Simulation summary

According to r²SCAN, YScIn2N4 in #8 ([001]–[010] shear strain: +1.5%) has a calculated smallest direct gap of 1.698 eV. According to HSE06@PBE, Zn2GeSiN4 in #7 (biaxially strained by +2.25% in the (001) plane) has a calculated smallest direct gap of 3.888 eV. According to GFN1-xTB (tight binding), SiC7 in #215 (biaxially strained by +2.4% in the (001) plane) has a calculated smallest direct gap of 3.954 eV. At the GGA-PBE level, CuSbCl4 in #10 (at the lattice parameters of CuSbBr4) shows a calculated smallest direct gap of 0.648 eV. According to r²SCAN, K2TaNbO6 in Fm-3m has a calculated smallest direct gap of 2.218 eV. According to HSE, PbZnS2 in #187 has a calculated smallest direct gap of 0.988 eV. At the GW (G₀W₀@PBE) level, ScBiO2Te in #107 (biaxially strained by -2% in the (110) plane) shows a calculated smallest direct gap of 2.392 eV. At the GLLB-SC level, In2AlGaO6 in #146 (external pressure of 9 GPa) shows a calculated smallest direct gap of 4.617 eV. At the WC level, SbGaS2Te in #44 (external pressure of 4 GPa) (remark: doubtful: the gap is so narrow that the bands may be crossed or inverted) shows a calculated smallest direct gap of 0.033 eV. At the DFT-LDA level, Na2GaAlO4 in #164 shows a calculated smallest direct gap of 1.487 eV. According to PBEsol+U, a sheet of V2O5 (+1.5% biaxial strain in its plane) has a calculated smallest direct gap of 2.257 eV. At the GW (G₀W₀@PBE) level, HfPtS4 in #10 (ε_biax = +2% in the (100) plane, all other strains zero) (remark: doubtful: the step to a band edge, which was taken from another method's bands, may not hold here) shows a calculated smallest direct gap of 1.602 eV.